Simulation summary

a (103)-oriented MoCo3Al2 surface (space group P4/mmm, tetragonal) (terminated by MoCo3Al2 over MoCo3Al2) was studied in DFT-r2SCAN, where its average surface stress (fxx + fyy)/2 (positive in tension) equals 1.8 N/m.
a (01-12)-oriented Cr3N2 surface (space group R-3c, rhombohedral) (terminated by Cr over N) was studied in DFT-r2SCAN, where its average surface stress (fxx + fyy)/2 (positive in tension) equals 1.1 N/m.
a (001)-oriented BaRhIn2 surface (space group Cmcm, orthorhombic) (terminated by In over BaRh) was studied in DFT-r2SCAN, where its average surface stress (fxx + fyy)/2 (positive in tension) equals 0.5 N/m.
The (110) surface of Nb2Ir2InSb (space group I-42d) (ending in Nb2Ir2InSb over Nb2Ir2InSb) was studied in DFT-r2SCAN, where its average surface stress (fxx + fyy)/2 (positive in tension) equals 2.0 N/m.